Computed values

low-density amorphous InGaZnO$_{4}$ (5.53 g/cm³), O atom (of a hydroxyl; neighbours In at 2.19 Å (which has 5 O), In at 2.30 Å (6 O); H at 0.970 Å; 0.97 Å from the defect) at interstitial H (charge -1; as a hydroxyl; nearest metals In at 2.5 Å, In at 2.7 Å, Ga at 2.9 Å, In at 3.0 Å and Ga at 3.0 Å) / r2SCAN ΔSCF (remark: a learned potential made the glass; it may ionize in a larger cell; metals trap two of the electrons, and in HSE06 such forms are almost never as stable as charge +1; without the cell's charged background, about 0.2 eV higher per unit of positive charge) / core-level O 1s binding-energy shift (relative to its element's mean in the defect-free film) 0.54 eV